DFT results

Calculations on Cu3Ni3Sn2 (Pm) with rMS-RPBEl (remark: doubtful: it includes the strain energy of another functional's geometry) yield a ΔE<sub>mix</sub> vs. Pmmn Cu<sub>3</sub>Sn and Pmmn Ni<sub>3</sub>Sn of 3.310 meV/atom.